Simulation summary

crystal & space group & system & theory & remark & result \\
\hline
In2GaSb3 & C2/m & - & rMS-RPBEl & - & DOS within ~0.4 eV of EF 0.597 states/eV per atom \\
GeBi2Se4 & R-3m & neutral Se-on-Bi antisite, under +0.8% of biaxial strain in the (0001) plane (on the ordered crystal's own axes), 28-atom cell, from the pure elements & MACE-MPA-0 (machine-learned potential) & doubtful: it relaxed to a cell whose proportions differ from the given one's by over 8% & formation enthalpy -0.9 eV \\
Cs2LiAgCl4 & P4mm & - & r2SCAN & - & median energy of optical transitions 10.39 eV \\
HgZnS2 & Cm & (010) surface, 7.9 Å film & HSE06 & - & surface energy σ 0.3 J/m² \\